compound & symmetry & case & theory & remark & result \\
\hline
SiBr$_{2}$CH$_{3}$* → CH$_{3}$* + SiBr$_{2}$* on Si-terminated tetragonal WSi$_{2}$(112) & - & - & RPBE//rev-vdW-DF2 & not checked against measurements & ΔE of reaction with adsorbates at infinite separation -0.09 eV \\
reaction SiH$_{3}$N(CH$_{3}$)$_{2}$* → N(CH$_{3}$)$_{2}$* + SiH$_{3}$* on Si-terminated MnP-type RhSi(011) (axes b < a < c) & - & - & harmonic transition-state theory on RPBE//rev-vdW-DF2 & it probably has a faster way to split & log10 k$_{f}$(200 °C) in s⁻¹ 5.4; log10 k$_{f}$(300 °C) in s⁻¹ 6.8; log10 k$_{f}$(400 °C) in s⁻¹ 7.7; log10 of the backward rate constant in site⁻¹ s⁻¹ at 300 °C and unit coverages 1.7; log10 of the reactive sticking coefficient at 300 °C -6.9 \\
amorphous In-Ga-Zn oxide (In:Ga:Zn = 1:1:4) & - & O atom (bonded to 4 Zn at 1.89 to 2.08 Å), defect-free, quenched sample 4 & LAK on r²SCAN geometries & such values missed their lab check; a learned potential made the glass & nuclear quadrupole coupling constant C_Q of ¹⁷O 1.91 MHz \\
amorphous Si$_{3}$N$_{4}$ with areal densities of 4.3 × 10¹⁴ NH$_{2}$/cm² and 4.3 × 10¹⁴ NH/cm² & - & surface N atom (bonded to 2 H and Si, and to Mg of the adsorbate; 0.8 Å below the adsorbate-free surface's top heavy atom; one of 2 alike) beside intact adsorbed MgCp2, coverage 0.86 × 10¹⁴ cm⁻² & PBEsol ΔSCF on r²SCAN+rVV10 geometries & its lab check passed, but had no case like this; one small patch, and a learned potential made the glass; the surface is metastable, as it has a lower form; partly dissociated, with a bond stretched by over 18% & BE(N 1s) relative to E$_{vac}$ of the surface prior to adsorption (single-line experimental calibration) 402.58 eV; N 1s binding energy shift relative to the substrate peak 1.41 eV \\
PbAgLu & No. 189 & structure optimized with r2SCAN & PBEsol + Boltzmann transport with a constant mean free path & not checked against measurements & transverse orbital magnetoresistance Δρ/ρ at Bλ = 100 T nm (averaged over three axes) 2.1 %; transverse orbital magnetoresistance Δρ/ρ at Bλ = 1000 T nm (averaged over three axes) 73 %; longitudinal orbital MR ratio [ρ(B) − ρ(0)]/ρ(0) at Bℓ = 100 T nm, three-axis mean 0.67 %; longitudinal orbital MR ratio [ρ(B) − ρ(0)]/ρ(0) at Bℓ = 1000 T nm, three-axis mean 14 % \\
aqueous cleavage of the Si-O bond of Si(CH2NH2)(OH)2-OSiH3 (a cluster model of a low-k film or a silane's monolayer) by acid hydrolysis with H3O⁺ & - & 3 additional explicit water molecules, 1 M etchant, associative mechanism & LC-ωPBE-D3(BJ)/SMD//B3LYP-D4 & this method missed its lab check & activation free energy at 25 °C (largest rise from the reactants or any earlier minimum) 65.7 kJ/mol; decadic logarithm of the Eyring–Polanyi rate per bond in s⁻¹ at 25 °C with etchant at 1 mol dm⁻³ 1.3 \\
amorphous SiO$_{2}$ with 4.1 OH groups/nm² & - & N atom (in a molecule with no bond to the surface; bonded to 2 C and Ta; one of 4 alike) of intact adsorbed Ta(NMe2)5, coverage 0.69 × 10¹⁴ cm⁻² & r²SCAN ΔSCF on r²SCAN+rVV10 geometries & not checked against measurements; one small patch, and a learned potential made the glass; the surface is metastable, as it has a lower form; at best metastable, as a reacted form is lower & core-level N 1s binding-energy shift (relative to N bonded to 2 C and Ta in gaseous Ta(NMe2)5, 1.45, 1.45 and 2.04 Å from its heavy neighbours) -0.06 eV; initial-state part of the N 1s shift (relative to N bonded to 2 C and Ta in gaseous Ta(NMe2)5, 1.45, 1.45 and 2.04 Å from its heavy neighbours) 0.62 eV; final-state (screening) part of the N 1s shift (relative to N bonded to 2 C and Ta in gaseous Ta(NMe2)5, 1.45, 1.45 and 2.04 Å from its heavy neighbours) -0.68 eV \\
the gas-phase dissociative electron attachment e⁻ + LuF2 → LuF + F⁻ & - & - & ωB97M-V//ωB97X-D3(BJ) & not checked against measurements & thermochemical reaction threshold ΔE(0 K) 2.31 eV \\
dissociation of adsorbed SiH$_{2}$Cl into adsorbed SiHCl and H on Mo(110) & - & - & r²SCAN+rVV10//rev-vdW-DF2 & not checked against measurements & ΔE of reaction with adsorbates at infinite separation -0.46 eV \\
polar orthorhombic (Pca21) Hf0.5Zr0.5O2 with Ce on 6.25% of the cation sites & - & (001) film at -2% biaxial strain, one quasi-random Hf15Zr15Ce2O64 cell, lowest unconstrained path found for polarization reversal in 32 formula units & r²SCAN+rVV10 & not checked against measurements & ferroelectric switching barrier 34.3 meV per formula unit \\
alpha-aluminum(III) oxide & No. 167 & O-site F paired with Al-site Mg, minimum-energy configuration at every charge state & HSE06 & the supercell may bias an open shell's anisotropy; not checked against measurements & CTL (+1/0) referenced to the valence band edge, cell volume changed hydrostatically by -1.5% 0.274 eV; CTL (+1/0) referenced to the valence band edge, cell volume changed hydrostatically by +1.5% 0.327 eV; CTL (+1/0) referenced to the valence band edge, -2% in-plane biaxial strain on (001) 0.173 eV; CTL (+1/0) referenced to the valence band edge, +2% in-plane biaxial strain on (001) 0.238 eV; CTL (+1/0) from the valence band edge at -1% strain, [100] uniaxial loading, most favourable orientation 0.281 eV; CTL (+1/0) from the valence band edge at +1% strain, [100] uniaxial loading, most favourable orientation 0.282 eV \\
PdLaAs & No. 194 & structure optimized with r2SCAN & HSE06 & its Fermi surface is small, so slight doping could change this greatly & ρ₀λ product along a (constant mean free path approximation) 135 ×10⁻¹⁶ Ω m²; ρ₀λ product along c (constant mean free path approximation) 513 ×10⁻¹⁶ Ω m²; resistivity times electron mean free path (same λ for all states, from the directional mean of the conductivity) 178 ×10⁻¹⁶ Ω m² \\
gaseous HfHCl2 & - & name: dichlorohydridohafnium & binary-encounter-Bethe (BEB) theory on Hartree-Fock orbitals with an ωB97M-V threshold & not checked against measurements; Hartree-Fock's electronic state may differ from DFT's & peak total electron-impact ionisation cross-section 10.9 Å²; peak position of the electron-impact ionization cross section 67 eV \\
gas-phase dissociation AlH2(NEtMe)⁻ → AlH(NEtMe) + H⁻ & - & - & ωB97M-V//ωB97X-D3(BJ) & not checked against measurements; the ion is at best metastable & energy change on dissociation at 0 K 2.82 eV \\
CClBr + Br⁺ + 2e⁻ channel in the electron ionization of gas-phase CClBr$_{2}$ & - & - & r²SCAN-D4//ωB97X-D3(BJ) & not checked against measurements & thermochemical reaction threshold ΔE(0 K) 14.27 eV \\
zinc-blende aluminum monophosphide & No. 216 & Al-site Si & DD-RSH-CAM & a further charge may be stable; this method missed its lab check & most positive thermodynamically stable charge state 1 e; lowest charge state that is stable 0.00 e \\